First-principles data

TaRb2SBr5 in I4mm, tetragonal by r²SCAN+rVV10 → conduction-band effective mass parallel to the ab plane 0.91 mₑ
TcHICl6 in P1 by r²SCAN+rVV10 → me* at 18° from [1−11] 11 mₑ, me* at 6° from [110] 28 mₑ
HgSiF6 in R-3 by r2SCAN → conduction-band effective mass parallel to the ab plane 0.74 mₑ, electron effective mass along [001] 0.67 mₑ
CdNiS2O8 in P-3m1, trigonal by r²SCAN+U → conduction-band effective mass parallel to the ab plane 2.0 mₑ, electron effective mass along [001] 6.2 mₑ
ZrAgKTe3 in P2_1/m, monoclinic by r²SCAN+rVV10 → effective mass of electrons along the crystallographic b axis 0.30 mₑ, me* at 2° from a 0.69 mₑ, electron effective mass at 2° from c* 3.8 mₑ
HfZn2Cl8 in C2/m, monoclinic by r²SCAN+rVV10 → effective mass of electrons along the crystallographic b axis 3.5 mₑ, me* at 4° from a 32 mₑ
C16H20MnN8O6 in P-1, triclinic by r²SCAN+rVV10 → electron effective mass me* (3° off the b-axis) 1.7 mₑ, me* at 19° from [10−1] 6.6 mₑ, me* at 29° from [101] 20 mₑ
Ga2PbO4 in Ama2, orthorhombic by r2SCAN → electron effective mass along a 0.76 mₑ, electron effective mass along [001] 0.92 mₑ, effective mass of electrons along the crystallographic b axis 9.6 mₑ
TiRb3Br6 in P2_1/c, monoclinic by r²SCAN+U+rVV10 → electron effective mass at 2° from c* 19 mₑ, effective mass of electrons along the crystallographic b axis 35 mₑ
IrSe2F in C2/m, monoclinic by r2SCAN → me* at 14° from [101] 0.29 mₑ, effective mass of electrons along the crystallographic b axis 0.33 mₑ, me* at 5° from [10−1] 1.0 mₑ
V5SbP6O24 in P1, triclinic by r²SCAN+U → me* at 11° from [110] 16 mₑ, conduction-band effective mass 21° off the bc-plane normal 37 mₑ
Ni2La2O5 in P4_2/m, tetragonal by r²SCAN+U → conduction-band effective mass parallel to the ab plane 3.0 mₑ, electron effective mass along [001] 2.0 mₑ